DFT results

Task: estimate the DFT-r2SCAN result for Zr2Fe2RhIrAl2 (space group P-4m2).
Answer: spin-orbit-corrected cohesive energy E_coh 5.53 eV atom⁻¹

Q: What does r2SCAN+rVV10 give for NaOsH2Cl8 (space group C2/m)?
A: The spin-orbit-corrected cohesive energy E_coh is 2.94 eV atom⁻¹.

Task: estimate the DFT-r2SCAN result for K2Cu2HfS4 (space group C2/m).
Answer: spin-orbit-corrected cohesive energy E_coh 4.31 eV atom⁻¹

Task: estimate the DFT-r2SCAN result for RhTaO4 (space group P2/c).
Answer: spin-orbit-corrected cohesive energy E_coh 6.18 eV atom⁻¹

Task: estimate the DFT-r2SCAN result for Y11Ta5O28 (space group Pm).
Answer: spin-orbit-corrected cohesive energy E_coh 7.30 eV atom⁻¹

Task: estimate the DFT-r2SCAN result for NaLiIrCl6 (space group P-31c).
Answer: spin-orbit-corrected cohesive energy E_coh 3.14 eV atom⁻¹

Task: estimate the DFT-r2SCAN result for LiLaW2O8 (space group P-1).
Answer: spin-orbit-corrected cohesive energy E_coh 6.35 eV atom⁻¹

Task: estimate the DFT-r2SCAN result for CuWO4 (space group P2_1/c).
Answer: spin-orbit-corrected cohesive energy E_coh 5.51 eV atom⁻¹

Q: What does r2SCAN+rVV10 give for C26H32Cl4N4O2Pt (space group P-1)?
A: The spin-orbit-corrected cohesive energy E_coh is 4.65 eV atom⁻¹.

Q: What does DFT-r2SCAN give for K2WO3S (space group C2/m)?
A: The spin-orbit-corrected cohesive energy E_coh is 5.04 eV atom⁻¹.

Task: estimate the DFT-r2SCAN result for Hf2RuAl3 (space group P63/mmc).
Answer: spin-orbit-corrected cohesive energy E_coh 5.48 eV atom⁻¹

Q: What does DFT-r2SCAN give for ordered Ta0.8Nb0.2Ru (space group P4/mmm)?
A: The spin-orbit-corrected cohesive energy E_coh is 7.05 eV atom⁻¹.

Task: estimate the DFT-r2SCAN result for KHf2N3 (space group Cmcm).
Answer: spin-orbit-corrected cohesive energy E_coh 6.00 eV atom⁻¹

Q: What does DFT-r2SCAN give for HfF4 (space group C2/c)?
A: The spin-orbit-corrected cohesive energy E_coh is 5.97 eV atom⁻¹.
In the lab, it shows a cohesive energy of 5.97 eV per atom (heats of formation).

Task: estimate the r2SCAN+rVV10 result for Rb2OsO2Cl4 (space group I4/mmm).
Answer: spin-orbit-corrected cohesive energy E_coh 3.85 eV atom⁻¹

Task: estimate the DFT-r2SCAN result for La4Os6O19 (space group I23).
Answer: spin-orbit-corrected cohesive energy E_coh 6.11 eV atom⁻¹

Task: estimate the DFT-r2SCAN result for CuScW2O8 (space group C2/c).
Answer: spin-orbit-corrected cohesive energy E_coh 6.24 eV atom⁻¹

Task: estimate the DFT-r2SCAN result for RbOsF6 (space group R-3m).
Answer: spin-orbit-corrected cohesive energy E_coh 4.14 eV atom⁻¹

Q: What does r2SCAN+rVV10 give for RbOsH2Cl8 (space group P-1)?
A: The spin-orbit-corrected cohesive energy E_coh is 2.98 eV atom⁻¹.

Q: What does DFT-r2SCAN give for K4MgW3O12 (space group P-1)?
A: The spin-orbit-corrected cohesive energy E_coh is 5.55 eV atom⁻¹.

Q: What does DFT-r2SCAN give for HfIrZnAl (space group F-43m)?
A: The spin-orbit-corrected cohesive energy E_coh is 5.08 eV atom⁻¹.

Task: estimate the r2SCAN+rVV10 result for Os2OF8 (space group C2/m).
Answer: spin-orbit-corrected cohesive energy E_coh 4.23 eV atom⁻¹

Q: What does r2SCAN+rVV10 give for C11H14Cl2F4N2OOs (space group P-1)?
A: The spin-orbit-corrected cohesive energy E_coh is 4.61 eV atom⁻¹.

Task: estimate the r2SCAN+rVV10 result for RbHf2Cl9 (space group P2/c).
Answer: spin-orbit-corrected cohesive energy E_coh 4.32 eV atom⁻¹